First-principles data

crystal  symmetry  system  functional  remark  result
rhombohedral Na1 Te2 Yb1  R-3m  -  PBEsol  -  volume 29.8 Å^3/atom
rhombohedral In1 La2 Lu1 O6  R3  -  MACE-MPA-0 (machine-learned potential)  -  single-crystal elastic constant C44 46.31 GPa; ν_VRH 0.339; vL (polycrystal) 5.023 km/s; aggregate shear-wave velocity VS 2.482 km/s; Debye temperature from elastic constants 332.4 K
tetragonal TaAs (tantalum monoarsenide)  I4_1md  using the MoAs cell parameters  PBEsol  -  single-crystal elastic constant C44 98.34 GPa
tetragonal Cd1 Mn1 O3  I4/mcm  -  LDA  -  maximum atom-resolved spin moment 2.503 μ_B
orthorhombic K2 Li1 Sb1  Cmcm  -  PBE  -  volumetric mass density 2.379 g/cm³; average nearest-neighbor distance ⟨dNN⟩ 3.141 Å; lattice parameter a 10.60 Å; b lattice parameter 8.651 Å; c-axis lattice parameter 6.297 Å; average distance from the Li site to its 2 nearest neighbors 2.692 Å
CO2  P3221  -  PBE  doubtful  harmonic average of the effective mass of holes over crystal directions 1.772 mₑ
MoTaTe4  P-6m2  -  optB88-vdW  -  ΔHf -0.28 eV atom⁻¹
monoclinic Cd1 Pb5 S4 Se2  C2/m  -  SevenNet-l3i5 (machine-learned potential)  without LO-TO splitting  maximum zone-center phonon frequency (no LO-TO splitting) 219 cm-1
C14 ScFe2  -  spin-unpolarized  LDA  -  calculated bandgap 0.00 eV
rhombohedral Cu3 Ni3 Sn2  R-3m  -  PET-OMat-S (machine-learned potential)  -  volume 13.7 Å^3/atom
rhombohedral Ba2 Cl1 P1  R-3m  +1.6% uniaxial deformation along [11-20], cell otherwise fixed  PBEsol  -  lowest Γ-point phonon frequency excluding acoustic modes (imaginary reported as negative) 72.14 cm-1
TaWMoP3  P-6  -  PBEsol  -  ΔHf -0.76 eV atom⁻¹
monoclinic Al5 As7 Ga2  C2  ordering with C2 symmetry, 52% of pairs unlike  PBE  doubtful: it includes the strain energy of another functional's geometry  ΔHf -0.46 eV atom⁻¹
tetragonal palladium monoxide  -  -  PET-OMat-S (machine-learned potential)  -  single-crystal elastic constant C44 33.97 GPa; ν_VRH 0.383; vL (polycrystal) 5.163 km/s; aggregate shear-wave velocity VS 2.245 km/s; Debye temperature from elastic constants 322.3 K
monoclinic Ag2 Cu1 O3  C2/c  +4.5% strain applied along the [100] axis  PBEsol  -  lattice parameter a 12.04 Å; b lattice parameter 4.381 Å; c-axis lattice parameter 6.583 Å; volumetric mass density 6.998 g/cm³; average nearest-neighbor distance ⟨dNN⟩ 1.981 Å; shortest Cu nearest-neighbour distance 1.912 Å
La2Al3In  Pmm2  -  PBEsol  -  lowest Γ-point phonon frequency excluding acoustic modes (imaginary reported as negative) 72.75 cm-1
tetragonal WSe3 (tungsten triselenide)  P4/ncc  ε_biax = -1.5% in the (001) plane  optB88-vdW  -  volume 29.3 Å^3/atom
tetragonal Al2 Ba4 Nb1 O12 Ta1  I4/mmm  -  PBEsol  doubtful: it includes the strain energy of another functional's geometry  ΔHf -3.03 eV atom⁻¹
LaScO3  P2/m  -  PBEsol  -  harmonic average of the effective mass of holes over crystal directions 1.571 mₑ; GH 50.53 GPa; Young's modulus (Voigt–Reuss–Hill average) 133.6 GPa
cubic Mn1 Pt1 Sb1  P-43m  -  SCAN  doubtful  electronic DOS in a window of about ±0.4 eV centered on the Fermi energy 0.511 states/eV per atom
rhombohedral Pb1 Tl1  R-3m  -  PET-OMat-S (machine-learned potential)  -  single-crystal elastic constant C44 14.67 GPa; ν_VRH 0.309; vL (polycrystal) 2.167 km/s; aggregate shear-wave velocity VS 1.139 km/s; Debye temperature from elastic constants 120.0 K
rhombohedral ordered ZnSe0.5Te0.5  R3m  ε_biax = +1.5% in the (0001) plane  PBEsol+D3(BJ)  -  E(ε) − E(0) 3.621 meV atom⁻¹; average in-plane stress (σxx + σyy)/2 (tensile > 0) 1.758 GPa
orthorhombic Ag2 Cu7 In2 Ni1  Pmm2  -  MACE-MPA-0 (machine-learned potential)  -  ΔHf 0.07 eV atom⁻¹
orthorhombic Pb2ZrTiO6 (lead zirconate titanate 50/50)  Pmm2  ε_biax = -0.8% in the (001) plane  WC  -  calculated bandgap 2.25 eV
eta2-AlCu  C2/m  ε_biax = +0.8% in the (100) plane  PET-OMat-S (machine-learned potential)  -  E(ε) − E(0) 1.168 meV atom⁻¹; average in-plane stress (σxx + σyy)/2 (tensile > 0) 1.671 GPa
orthorhombic La1 Ni2 Rh2 Sm1  Imm2  using the SmLaRh2Pt2 cell parameters  PBE+U  -  magnetization M 0.97 Bohr magnetons per atom
Hf1 Pt1 Se3 Te1  -  2D sheet, both in-plane lattice constants changed by +1.6%  PBEsol  doubtful  E_vac − E_CBM 4.59 eV
monoclinic Au2 Ni3 Sn2  C2/m  -  PBE  -  electronic DOS in a window of about ±0.2 eV centered on the Fermi energy 0.675 states/eV per atom
cubic Al13 As4 Cr4  F-43m  -  PBE  -  maximum atom-resolved spin moment 0.000 μ_B
orthorhombic Ag1 Ga1 O1 Se1  Pmm2  -  PBE+D3(BJ)  -  volumetric mass density 5.821 g/cm³; average nearest-neighbor distance ⟨dNN⟩ 2.205 Å; lattice parameter a 3.064 Å; b lattice parameter 3.897 Å; c-axis lattice parameter 6.512 Å; average distance from the Ga site to its 2 nearest neighbors 1.899 Å
zinc-blende Si0.5Ge0.5  -  -  WC  -  single-crystal elastic constant C44 68.56 GPa; ν_VRH 0.220; empirical Vickers hardness estimate 8.510 GPa; vL (polycrystal) 6.343 km/s; aggregate shear-wave velocity VS 3.800 km/s; Debye temperature from elastic constants 450.7 K
rhombohedral Hg1 S1 Se1 Zn1  R3m  ε_biax = -0.5% in the (0001) plane  PBEsol  -  lattice strain Δd/d0 of the (0001) planes 0.404 %